Calculated properties

crystal, symmetry, system, method, result
RbCu₂VS₄, Ama2, "manganese on the copper site, Wyckoff site 4b, x = 0.25, y = 0.4, z = 0.25, growth conditions minimizing the defect formation energy", r²SCAN with HSE06 band edges, ΔE_f(q = +1) with the Fermi energy at the VBM -0.10 eV; ΔE_f(q = 0) with the Fermi energy at the VBM 0.66 eV
Pb2ZrTiO6, P4mm, "Pb on Zr's site, in the growth that favours it most", r²SCAN with HSE06 band edges, ΔE_f(q = 0) with the Fermi energy at the VBM 0.80 eV